formula, symmetry, system, method, remark, isotropic hyperfine parameter a for ²⁷Al [MHz], ²⁷Al dipolar hyperfine coupling b (A∥ = a_iso + 2b) [MHz]
w-AlN, -, "C_N-Be_Al pair, charge -1, spin 1/2, about C3v symmetry, nucleus: Al with 4 N at 1.89 to 1.93 Å, 2.94 Å from the atom with the most spin", r²SCAN on HSE06 geometries, the isotropic part lacks core polarization, -1.41, 0.36
α-Al₂O₃, -, "Hf_Al-F_O pair, charge +1, spin 1/2, about C1 symmetry, nucleus: Al with 5 O at 1.77 to 2.03 Å, 2.8 Å from the atom with the most spin", DD-PBE0 on HSE06 geometries, the isotropic part lacks core polarization, 139, 13.3
HfZrO4, Pc, "Al on Hf's site next to Ta on Hf's site, polar orthorhombic phase, Hf and Zr in alternate (001) planes, charge -1, spin 1/2, about C1 symmetry, nucleus: Al with 6 O at 1.89 to 2.12 Å, part of the defect, 3.75 Å from the atom with the most spin", HSE06, the isotropic part lacks core polarization, 0.16, 0.37
C, "Fd-3m, #227", "Be_C-Al_C pair, charge +1, spin 1, about C3v symmetry, nucleus: Al with 1 Be at 1.94 Å and 6 C at 1.96 to 2.14 Å, part of the defect, 1.96 Å from the atom with the most spin", DD-PBE0 on HSE06 geometries, the isotropic part lacks core polarization, -61.2, -4.74
rutile TiO₂, -, "Mg_Ti-Al_Ti pair, charge 0, spin 1/2, about C1 symmetry, nucleus: Al with 6 O at 1.77 to 2.04 Å, part of the defect, 2.04 Å from the atom with the most spin", r²SCAN on HSE06 geometries, "a lower, rearranged state exists; the isotropic part lacks core polarization", -9.27, 1.04